Calculated properties

With r2SCAN+rVV10, we obtain for TlBaF5 (space group Pnma) a G-modulus of 26 GPa and a modulus of elasticity of 69 GPa.
Calculations on Ag2In2Te3S (space group C2) with r2SCAN+rVV10 yield a G-modulus of 14 GPa and a modulus of elasticity of 37 GPa.
Calculations on CsNdCdTe3 (space group Cmcm) with r2SCAN+rVV10 yield a G-modulus of 13 GPa and a modulus of elasticity of 32 GPa.
Calculations on LuMnCoSi2 (space group P4/nmm) with DFT-r2SCAN yield a G-modulus of 98 GPa and a modulus of elasticity of 242 GPa.
Calculations on Mn2ZnGaGe2 (space group P4mm) with DFT-r2SCAN yield a G-modulus of 52 GPa and a modulus of elasticity of 125 GPa.
Calculations on CuCoO3 (space group P-1) with r2SCAN+U+rVV10 yield a G-modulus of 85 GPa and a modulus of elasticity of 224 GPa.
Calculations on MnAs (space group P4/nmm) with DFT-r2SCAN yield a G-modulus of 10 GPa and a modulus of elasticity of 25 GPa.
With DFT-PBEsol, we obtain for Ta2OsIr (space group P4/mmm) a G-modulus of 88 GPa and a modulus of elasticity of 240 GPa.
With r2SCAN+rVV10, we obtain for Ca2SnI3 (space group P-3m1) a G-modulus of 10 GPa and a modulus of elasticity of 25 GPa.
Calculations on Mo3MnC2 (space group Pc) with DFT-r2SCAN yield a G-modulus of 126 GPa and a modulus of elasticity of 325 GPa.
Calculations on LiBO2 (space group Pna21) with DFT-r2SCAN yield a G-modulus of 123 GPa and a modulus of elasticity of 298 GPa.
With DFT-r2SCAN, we obtain for TiNb2Fe2Co2Zn (space group P-4m2) a G-modulus of 84 GPa and a modulus of elasticity of 215 GPa.
Calculations on LaPa3O4 (space group Pm-3m) with DFT-r2SCAN yield a G-modulus of 93 GPa and a modulus of elasticity of 239 GPa.
Calculations on V2Pd4Cu (space group Immm) with DFT-r2SCAN yield a G-modulus of 75 GPa and a modulus of elasticity of 198 GPa.
Calculations on Mg2Ta8V3Be36C30 (space group P4/mmm) with DFT-PBEsol yield a G-modulus of 206 GPa and a modulus of elasticity of 475 GPa.
Calculations on YTiNbMo2O12 (space group Cm) with r2SCAN+rVV10 yield a G-modulus of 40 GPa and a modulus of elasticity of 99 GPa.
With DFT-r2SCAN, we obtain for La4GdO7 (space group R-3m) a G-modulus of 38 GPa and a modulus of elasticity of 103 GPa.
Calculations on Lu4Cu4O9 (space group P2_1/m) with r2SCAN+U yield a G-modulus of 43 GPa and a modulus of elasticity of 117 GPa.
Calculations on Al2WO6 (space group P4_2/mnm) with DFT-r2SCAN yield a G-modulus of 144 GPa and a modulus of elasticity of 361 GPa.
With r2SCAN+rVV10, we obtain for Li2C2O4·8H2O (space group P-1) a G-modulus of 13.1 GPa and a modulus of elasticity of 33.6 GPa.
With DFT-r2SCAN, we obtain for MoCoP2 (space group P6_3/mmc) a G-modulus of 130 GPa and a modulus of elasticity of 325 GPa.
With DFT-r2SCAN, we obtain for TaFe2AlC2 (space group P6_3/mmc) a G-modulus of 98 GPa and a modulus of elasticity of 248 GPa.
With r2SCAN+rVV10, we obtain for Y3Sc(OH)12 (space group Pm) a G-modulus of 34 GPa and a modulus of elasticity of 92 GPa.
With DFT-r2SCAN, we obtain for CuGa2 (space group Fm-3m) a G-modulus of 35 GPa and a modulus of elasticity of 93 GPa.
Calculations on Fe2ZnGa (space group P4/mmm) with DFT-r2SCAN yield a G-modulus of 43 GPa and a modulus of elasticity of 118 GPa.
With DFT-r2SCAN, we obtain for Hf2Mn3Si (space group R-3m) a G-modulus of 105 GPa and a modulus of elasticity of 239 GPa.
With r2SCAN+rVV10, we obtain for Ca2SBr2 (space group Pnma) a G-modulus of 17 GPa and a modulus of elasticity of 44 GPa.
With DFT-r2SCAN, we obtain for calcite CaCO3 (space group R-3c) a G-modulus of 34 GPa and a modulus of elasticity of 89 GPa. Experimentally, CaCO3 (R-3c) has a shear modulus of 32.28 GPa (calcite, 298 K, Hill average of single-crystal stiffnesses, ultrasonic pulse) and a Young's modulus of 84.3 GPa (calcite).
Calculations on tetragonal silicon disulfide (space group I-42d) with DFT-r2SCAN yield a G-modulus of 22 GPa and a modulus of elasticity of 53 GPa.
Calculations on Mn2RuSn (space group Pmmn) with DFT-r2SCAN yield a G-modulus of 37 GPa and a modulus of elasticity of 101 GPa.
Calculations on MoCrRu4ZnAl (space group P4/mmm) with DFT-PBEsol yield a G-modulus of 115 GPa and a modulus of elasticity of 300 GPa.
With DFT-PBEsol, we obtain for CuMg4Mo6N12 (space group P312) a G-modulus of 88 GPa and a modulus of elasticity of 234 GPa.